First-principles data

Sm3Co2Ge3 [Cmcm], (001) surface
functional: r2SCAN meta-GGA
surface energy: 1.09 J/m2

YZr2N3(001) surface [#139]
functional: r2SCAN meta-GGA
surface energy: 1.35 J/m2

LiPd3Si2(011) surface [#44]
functional: r2SCAN meta-GGA
surface energy: 1.22 J/m2

C40 titanium disilicide(0001) surface
functional: GGA-PBEsol
surface energy: 2.01 J/m2

Bi4MgTe7(10-13) surface [#164]
functional: r2SCAN+rVV10
surface energy: 0.45 J/m2

ReGe2(20-1) surface [#12]
functional: r2SCAN meta-GGA
surface energy: 1.29 J/m2

MgCdSe2(100) surface [#115]
functional: r2SCAN meta-GGA
surface energy: 0.46 J/m2

orthorhombic strontium hafnate(100) surface [#62]
functional: r2SCAN+rVV10
surface energy: 1.65 J/m2

Ag16MnGe7O24 [P1], (111) surface
functional: r2SCAN meta-GGA
surface energy: 0.69 J/m2

Cu2Ga2SeS3(110) surface [#5]
functional: r2SCAN meta-GGA
surface energy: 0.53 J/m2

Mg15CdGa8P8N32(11-1) surface [#1]
functional: r2SCAN meta-GGA
surface energy: 1.55 J/m2

Ga16WTe8Se31(100) surface [#8]
functional: r2SCAN meta-GGA
remark: may be polar
surface energy: 0.16 J/m2

Ta3Pd7Au2(118) surface [#139]
functional: r2SCAN meta-GGA
surface energy: 1.99 J/m2

Cu2ZnGeTe2S2 [C2], (100) surface
functional: r2SCAN meta-GGA
surface energy: 0.37 J/m2

Pd2Au3In3 [P-62m], (0001) surface
functional: RPBE
surface energy: 0.57 J/m2

LiPd6Ge(100) surface [#225]
functional: r2SCAN meta-GGA
surface energy: 1.42 J/m2